According to PBEsol+SOC, Fe$_6$PtNi$_2$ (P$\bar{3}$m1) has a density of states within about 0.2 eV of the Fermi level of 1.026 states/eV per atom, a largest spin moment on one atom of 2.623 μB and a largest orbital moment on one atom, in size of 0.083 μB.

According to SCAN, Co$_5$Pd (P4/mmm) has a density of states within about 0.2 eV of the Fermi level of 0.686 states/eV per atom, a spin polarisation near the Fermi level of -57.28 % and a largest spin moment on one atom of 1.960 μB.

According to HSE, Ni$_2$IrPtCu$_2$Al$_2$ (P$\bar{4}$m2) has a density of states within about 0.2 eV of the Fermi level of 0.290 states/eV per atom.

According to LAK, RuCu$_3$Al$_6$ (P3m1) (remark: doubtful: the cell isn't fully relaxed) has a density of states within about 0.2 eV of the Fermi level of 0.196 states/eV per atom.

According to LDA, Ni2PdSn2 (P3m1) (+0.5% biaxial strain in the (0001) plane) has a density of states within about 0.2 eV of the Fermi level of 0.458 states/eV per atom.

According to GGA-PBEsol, InGa$_2$B$_2$Bi$_5$ (R3m) ((0001) in-plane biaxial strain of +2.4%) has a density of states within about 0.2 eV of the Fermi level of 0.206 states/eV per atom and a mean in-plane stress, positive in tension of 1.935 GPa.

According to r²SCAN, MnFe$_3$PtNi$_3$ (Imm2) (+1% (001) biaxial strain, out-of-plane dimension fixed) has a density of states within about 0.2 eV of the Fermi level of 0.604 states/eV per atom, a spin polarisation near the Fermi level of -53.18 %, a largest spin moment on one atom of 3.738 μB, an energy relative to the unstrained cell of 2.815 meV/atom and a mean in-plane stress, positive in tension of 3.584 GPa.

At the r²SCAN level, Ta2Ru4NiPt (P4/mmm) shows a density of states within about 0.2 eV of the Fermi level of 0.782 states/eV per atom.

According to MGGAC, hcp Pd has a density of states within about 0.2 eV of the Fermi level of 2.162 states/eV per atom and a mean Fermi velocity of 2.616 10⁵ m/s.

At the SCAN level, La$_3$RuPb (Pm$\bar{3}$m) shows a density of states within about 0.2 eV of the Fermi level of 0.532 states/eV per atom.

According to LDA, SnSiAs2 (I-42d) has a density of states within about 0.2 eV of the Fermi level of 0.104 states/eV per atom.

According to r2SCAN+rVV10, NbMo$_2$Te$_6$ (P$\bar{6}$m2) has a density of states within about 0.2 eV of the Fermi level of 0.351 states/eV per atom.

At the r²SCAN level, RuSe$_4$ (C2/m) ((001) in-plane biaxial strain of +3%) shows a density of states within about 0.2 eV of the Fermi level of 0.259 states/eV per atom.

At the r²SCAN level, Na$_2$Zn$_2$GeSn (P$\bar{6}$m2) shows a density of states within about 0.2 eV of the Fermi level of 0.308 states/eV per atom.

At the MS1 level, PdSn$_4$ (Ccce) (uniaxial ε_[100] = +3%, ε$_⊥$ = 0) (remark: doubtful) shows a density of states within about 0.2 eV of the Fermi level of 0.397 states/eV per atom.

According to rev-vdW-DF2, ScSbSeTe$_2$ (R$\bar{3}$m) has a density of states within about 0.2 eV of the Fermi level of 0.168 states/eV per atom.